{"formula": "Mg7ZnSi4", "sg": "P-43m, #215", "xc": "SevenNet-0 (machine-learned potential)", "shear modulus (Hill average) [GPa]": 23.34, "Young's modulus (Hill average) [GPa]": 61.89, "elastic constant C11 [GPa]": 87.46, "elastic constant C12 [GPa]": 45.05, "elastic constant C44 [GPa]": 24.89, "Poisson's ratio (Hill average)": 0.326}
{"formula": "TaPtSe3Te", "sg": "Cm, #8", "xc": "rVV10", "shear modulus (Hill average) [GPa]": 18.75, "Young's modulus (Hill average) [GPa]": 48.57, "Poisson's ratio (Hill average)": 0.295}
{"formula": "BaSr3Pd", "sg": "Pm-3m, #221", "xc": "GGA-PBEsol", "shear modulus (Hill average) [GPa]": 10.95, "Young's modulus (Hill average) [GPa]": 27.80, "elastic constant C11 [GPa]": 37.93, "elastic constant C12 [GPa]": 11.21, "elastic constant C44 [GPa]": 9.58, "Drude plasma energy (mean over directions) [eV]": 2.698}
{"formula": "Mg6SSe2Te3", "sg": "Pm, #6", "xc": "MACE-MPA-0 (machine-learned potential)", "shear modulus (Hill average) [GPa]": 15.76, "Young's modulus (Hill average) [GPa]": 42.19, "highest zone-centre vibration of the computed cell [cm⁻¹]": 309.9, "Poisson's ratio (Hill average)": 0.338, "longitudinal speed of sound in a polycrystal [km/s]": 4.397, "transverse speed of sound in a polycrystal [km/s]": 2.175}
{"formula": "Sc2SeS", "sg": "R3m, #160", "xc": "PET-OMat-S (machine-learned potential)", "shear modulus (Hill average) [GPa]": 53.65, "Young's modulus (Hill average) [GPa]": 133.9, "elastic constant C11 [GPa]": 146.6, "elastic constant C12 [GPa]": 48.01, "elastic constant C13 [GPa]": 60.26, "elastic constant C33 [GPa]": 169.7}
{"formula": "Cu2CdSnSe2S2", "sg": "Fmm2, #42", "xc": "BLYP", "shear modulus (Hill average) [GPa]": 20.18, "Young's modulus (Hill average) [GPa]": 53.02, "highest zone-centre vibration of the computed cell [cm⁻¹]": 264.9, "energy of mixing from Cu2CdSnSe4 and Cu2CdSnS4 in the I-42m structure [meV/atom]": 5.133, "Poisson's ratio (Hill average)": 0.314, "longitudinal speed of sound in a polycrystal [km/s]": 3.974}
{"formula": "TaMo4N5", "sg": "Amm2, #38", "xc": "MACE-MPA-0 (machine-learned potential)", "shear modulus (Hill average) [GPa]": 182.6, "Young's modulus (Hill average) [GPa]": 476.6, "Poisson's ratio (Hill average)": 0.305, "longitudinal speed of sound in a polycrystal [km/s]": 7.913, "transverse speed of sound in a polycrystal [km/s]": 4.191, "elastic Debye temperature [K]": 644.4}
{"formula": "GaAl2B2Sb5", "sg": "R3m", "xc": "GGA-PBEsol", "shear modulus (Hill average) [GPa]": 35.91, "Young's modulus (Hill average) [GPa]": 90.73, "elastic constant C11 [GPa]": 109.6, "elastic constant C12 [GPa]": 37.84, "elastic constant C13 [GPa]": 34.12, "elastic constant C33 [GPa]": 147.3}
{"formula": "Na2AuCuTe2", "sg": "P-6m2", "xc": "GGA-PBEsol", "shear modulus (Hill average) [GPa]": 14.50, "Young's modulus (Hill average) [GPa]": 38.28, "elastic constant C11 [GPa]": 106.2, "elastic constant C12 [GPa]": 66.89, "elastic constant C13 [GPa]": 13.05, "elastic constant C33 [GPa]": 25.87}
{"formula": "AlInGaBAs4", "sg": "Pm, #6", "xc": "PET-OMAD-S (machine-learned potential)", "shear modulus (Hill average) [GPa]": 39.05, "Young's modulus (Hill average) [GPa]": 99.01, "highest zone-centre vibration of the computed cell [cm⁻¹]": 555.9, "energy of mixing from In2GaBAs4 and Al2GaBAs4 in the Pmm2 structure [meV/atom]": 3.129, "Poisson's ratio (Hill average)": 0.268, "Vickers hardness (empirical estimate) [GPa]": 5.896}
{"formula": "SrAcGaO4", "sg": "I4mm, #107", "xc": "SevenNet-0+D3(BJ) (machine-learned potential)", "shear modulus (Hill average) [GPa]": 63.87, "Young's modulus (Hill average) [GPa]": 167.0, "elastic constant C11 [GPa]": 217.9, "elastic constant C12 [GPa]": 85.20, "elastic constant C13 [GPa]": 113.9, "elastic constant C33 [GPa]": 248.4}
{"formula": "CaAu2SiSTe3", "sg": "Cm", "xc": "PET-OMat-S (machine-learned potential)", "shear modulus (Hill average) [GPa]": 9.91, "Young's modulus (Hill average) [GPa]": 27.24, "Poisson's ratio (Hill average)": 0.375, "longitudinal speed of sound in a polycrystal [km/s]": 2.821, "transverse speed of sound in a polycrystal [km/s]": 1.263, "elastic Debye temperature [K]": 137.6}
{"formula": "Zr2Pt2GePb", "sg": "R3m, #160", "xc": "SevenNet-0 (machine-learned potential)", "shear modulus (Hill average) [GPa]": 20.65, "Young's modulus (Hill average) [GPa]": 58.61, "elastic constant C11 [GPa]": 147.4, "elastic constant C12 [GPa]": 108.8, "elastic constant C13 [GPa]": 106.0, "elastic constant C33 [GPa]": 151.8}
{"formula": "MgCu3B", "sg": "Pm-3m, #221", "xc": "MACE-MPA-0 (machine-learned potential)", "shear modulus (Hill average) [GPa]": 35.86, "Young's modulus (Hill average) [GPa]": 96.01, "elastic constant C11 [GPa]": 223.2, "elastic constant C12 [GPa]": 37.09, "elastic constant C44 [GPa]": 16.50, "Poisson's ratio (Hill average)": 0.339}
{"formula": "Li3InAl2Se6", "sg": "I-4, #82", "xc": "MACE-MPA-0 (machine-learned potential)", "shear modulus (Hill average) [GPa]": 17.42, "Young's modulus (Hill average) [GPa]": 44.43, "elastic constant C11 [GPa]": 45.85, "elastic constant C12 [GPa]": 20.42, "elastic constant C13 [GPa]": 29.12, "elastic constant C33 [GPa]": 51.17}
{"formula": "ZrSe2I2", "sg": "C2/m, #12", "xc": "MACE-MPA-0+D3(BJ) (machine-learned potential)", "shear modulus (Hill average) [GPa]": 12.99, "Young's modulus (Hill average) [GPa]": 32.95, "Poisson's ratio (Hill average)": 0.268}
{"formula": "Ta3W2Mo", "sg": "P4/mmm", "xc": "SevenNet-l3i5 (machine-learned potential)", "shear modulus (Hill average) [GPa]": 57.82, "Young's modulus (Hill average) [GPa]": 161.1, "elastic constant C11 [GPa]": 318.2, "elastic constant C12 [GPa]": 218.5, "elastic constant C13 [GPa]": 218.6, "elastic constant C33 [GPa]": 317.6}
{"formula": "Sr2Ca2Pb2P2BiSb", "sg": "Cm", "xc": "PET-OMAD-S (machine-learned potential)", "shear modulus (Hill average) [GPa]": 6.09, "Young's modulus (Hill average) [GPa]": 16.94, "Poisson's ratio (Hill average)": 0.392, "longitudinal speed of sound in a polycrystal [km/s]": 2.448, "transverse speed of sound in a polycrystal [km/s]": 1.034, "elastic Debye temperature [K]": 110.8}
{"formula": "CaWSe4", "sg": "I41/a, #88", "xc": "PET-MAD-S 1.6 (machine-learned potential)", "shear modulus (Hill average) [GPa]": 14.13, "Young's modulus (Hill average) [GPa]": 37.75, "elastic constant C11 [GPa]": 66.40, "elastic constant C12 [GPa]": 29.22, "elastic constant C13 [GPa]": 27.88, "elastic constant C33 [GPa]": 47.01}
{"formula": "Mg6NPAs2", "sg": "Fm-3m, #225", "xc": "SevenNet-l3i5 (machine-learned potential)", "shear modulus (Hill average) [GPa]": 15.60, "Young's modulus (Hill average) [GPa]": 42.89, "elastic constant C11 [GPa]": 133.2, "elastic constant C12 [GPa]": 18.89, "elastic constant C44 [GPa]": 3.80, "Poisson's ratio (Hill average)": 0.375}
{"formula": "V2RuNiSn2", "sg": "I-42d", "xc": "GGA-PBEsol", "shear modulus (Hill average) [GPa]": 51.98, "Young's modulus (Hill average) [GPa]": 140.6, "elastic constant C11 [GPa]": 239.2, "elastic constant C12 [GPa]": 119.8, "elastic constant C13 [GPa]": 117.4}
{"formula": "MgSbSe2Br", "sg": "C2/m", "xc": "PET-OMat-S (machine-learned potential)", "shear modulus (Hill average) [GPa]": 13.84, "Young's modulus (Hill average) [GPa]": 34.04, "Poisson's ratio (Hill average)": 0.230, "longitudinal speed of sound in a polycrystal [km/s]": 2.913, "transverse speed of sound in a polycrystal [km/s]": 1.725, "elastic Debye temperature [K]": 188.7}
{"formula": "HfRuCoAl", "sg": "F-43m", "xc": "HSEsol", "shear modulus (Hill average) [GPa]": 139.0, "Young's modulus (Hill average) [GPa]": 343.9, "elastic constant C11 [GPa]": 406.9, "elastic constant C12 [GPa]": 123.7, "elastic constant C44 [GPa]": 137.3, "Poisson's ratio (Hill average)": 0.237}
{"formula": "Ba2ScNaO4", "sg": "P4/mmm", "xc": "GGA-PBEsol", "shear modulus (Hill average) [GPa]": 23.53, "Young's modulus (Hill average) [GPa]": 63.61, "elastic constant C11 [GPa]": 164.9, "elastic constant C12 [GPa]": 39.47, "elastic constant C13 [GPa]": 28.58}
{"formula": "Y3CuZrS7", "sg": "P63mc, #186", "xc": "PET-MAD-S 1.6 (machine-learned potential)", "shear modulus (Hill average) [GPa]": 16.18, "Young's modulus (Hill average) [GPa]": 45.04, "Poisson's ratio (Hill average)": 0.392, "longitudinal speed of sound in a polycrystal [km/s]": 4.678, "transverse speed of sound in a polycrystal [km/s]": 1.971, "elastic Debye temperature [K]": 238.8}
{"formula": "PbN3Cl", "sg": "P21/m, #11", "xc": "GGA-PBEsol", "shear modulus (Hill average) [GPa]": 20.72, "Young's modulus (Hill average) [GPa]": 54.11, "Poisson's ratio (Hill average)": 0.306, "longitudinal speed of sound in a polycrystal [km/s]": 3.616, "transverse speed of sound in a polycrystal [km/s]": 1.912}
{"formula": "Ba2Mg3CdSb4", "sg": "C222, #21", "xc": "MACE-MPA-0 (machine-learned potential)", "shear modulus (Hill average) [GPa]": 10.94, "Young's modulus (Hill average) [GPa]": 29.02, "highest zone-centre vibration of the computed cell [cm⁻¹]": 258.8, "energy of mixing from BaMg2Sb2 and BaCd2Sb2 in the I4/mmm structure [meV/atom]": -4.649, "Poisson's ratio (Hill average)": 0.326, "longitudinal speed of sound in a polycrystal [km/s]": 2.921}
{"formula": "BaRh2Ga", "sg": "R-3m, #166", "xc": "PET-OMAD-S (machine-learned potential)", "shear modulus (Hill average) [GPa]": 27.41, "Young's modulus (Hill average) [GPa]": 70.30, "elastic constant C11 [GPa]": 119.4, "elastic constant C12 [GPa]": 42.59, "elastic constant C13 [GPa]": 15.21, "elastic constant C33 [GPa]": 105.3}
{"formula": "I4BrCl", "sg": "P1, #1", "xc": "PBEsol+D3(BJ)", "shear modulus (Hill average) [GPa]": 7.54, "Young's modulus (Hill average) [GPa]": 19.45, "highest zone-centre vibration of the computed cell [cm⁻¹]": 295.2, "Poisson's ratio (Hill average)": 0.290}
{"formula": "NbAgNi4", "sg": "F-43m, #216", "xc": "MACE-MPA-0 (machine-learned potential)", "shear modulus (Hill average) [GPa]": 91.73, "Young's modulus (Hill average) [GPa]": 239.9, "elastic constant C11 [GPa]": 308.8, "elastic constant C12 [GPa]": 157.3, "elastic constant C44 [GPa]": 104.3, "highest zone-centre vibration of the computed cell [cm⁻¹]": 324.7}
{"formula": "Y3AlC", "sg": "Pm-3m, #221", "xc": "GGA-PBEsol", "shear modulus (Hill average) [GPa]": 65.64, "Young's modulus (Hill average) [GPa]": 155.9, "elastic constant C11 [GPa]": 178.8, "elastic constant C12 [GPa]": 35.31, "elastic constant C44 [GPa]": 61.88, "Poisson's ratio (Hill average)": 0.187}
{"formula": "W2Se3Te", "sg": "Imm2", "xc": "rVV10", "shear modulus (Hill average) [GPa]": 31.55, "Young's modulus (Hill average) [GPa]": 77.34, "highest zone-centre vibration of the computed cell [cm⁻¹]": 283.0, "Poisson's ratio (Hill average)": 0.226}